Task: estimate the r2SCAN result for the Rh impurity in Ag at T = 900 K.
Answer: free energy of segregation to grain boundaries -0.038 eV, segregation energy at the deepest site -0.015 eV and volume added per dissolved atom -4.605 Å³

Q: What does r2SCAN give for the Mn impurity in Au at T = 750 K?
A: The free energy of segregation to grain boundaries is -0.146 eV, the segregation energy at the deepest site is -0.074 eV and the volume added per dissolved atom is -1.854 Å³.

Q: What does r2SCAN give for the As impurity in Ti at T = 900 K?
A: The free energy of segregation to grain boundaries is -0.422 eV, the segregation energy at the deepest site is -0.420 eV and the volume added per dissolved atom is -5.699 Å³.

Task: estimate the r2SCAN result for the Re impurity in W at T = 400 K.
Answer: free energy of segregation to grain boundaries -0.603 eV, segregation energy at the deepest site -0.717 eV and volume added per dissolved atom -1.124 Å³

Q: What does r2SCAN give for the Zr impurity in Cu at T = 500 K?
A: The free energy of segregation to grain boundaries is -1.062 eV, the segregation energy at the deepest site is -1.217 eV and the volume added per dissolved atom is 11.840 Å³.

Q: What does r2SCAN give for the Y impurity in Ir at T = 450 K?
A: The free energy of segregation to grain boundaries is -1.649 eV, the segregation energy at the deepest site is -2.069 eV and the volume added per dissolved atom is 8.171 Å³.

Task: estimate the r2SCAN result for the H impurity in Mo at T = 600 K.
Answer: free energy of segregation to grain boundaries -0.767 eV, segregation energy at the deepest site -0.940 eV and volume added per dissolved atom 3.038 Å³

Task: estimate the r2SCAN result for the Sn impurity in Ag at T = 500 K.
Answer: free energy of segregation to grain boundaries -0.156 eV, segregation energy at the deepest site -0.277 eV and volume added per dissolved atom 5.849 Å³